TASK run on Ta2W3Mo2 in R-3m finished: N(E) within ~0.2 eV of EF = 0.366 states/eV per atom
LDA run on Nb5Mo4 in P-3m1 finished: N(E) within ~0.2 eV of EF = 0.627 states/eV per atom